DFT results

PBEsol+U+SOC gives Li3SmBi2 (P-3m1) a magnetization M of 0.94 μB per atom.
DFT (PBEsol) gives Dy2Pd2Cd (P4/mbm) a magnetization M of 1.89 μB per atom.
hybrid DFT (HSE06) gives the (11-20) face of CoNiCu2 (R3m, #160) (t_film = 5.0 Å) a magnetization M of 0.78 μB per atom.
r2SCAN+rVV10 gives the (101) face of Ta5Fe (P4/mmm, #123) (t_film = 12.1 Å) a magnetization M of 0.13 μB per atom.
AM05 predicts that the (10-10) face of CrRhAs (P-62m, #189) (t_film = 22.1 Å) (remark: not the ground state) has a magnetization M of 1.19 μB per atom.
DFT (PBEsol) predicts that the (110) face of post-perovskite calcium iridate (t_film = 9.0 Å) (remark: doubtful) has a magnetization M of 0.00 μB per atom.
DFT (PBEsol) predicts that a (10-10) film of Fe3Sn (about 9 Å thick) has a magnetization M of 1.65 μB per atom.
hybrid DFT (HSE06) predicts that a thin (110)-oriented layer of MgMnRhPt (~9 Å thick) has a magnetization M of 1.23 μB per atom.
hybrid DFT (HSE06) gives the (100) face of K2MnI5 (I4mm, #107) (t_film = 4.2 Å) a magnetization M of 0.50 μB per atom.
r2SCAN+D3(BJ) predicts that the (10-10) face of Nb2Cu3Al (P63/mmc, #194) (t_film = 12.8 Å) has a magnetization M of 0.17 μB per atom.
DFT (r2SCAN) predicts that TiHf2NbO8 (Cmmm, #65) has a magnetization M of 0.08 μB per atom.
hybrid DFT (HSE06) gives the (10-10) face of RbVBr3 (P63/mmc, #194) (t_film = 12.7 Å) a magnetization M of 0.60 μB per atom.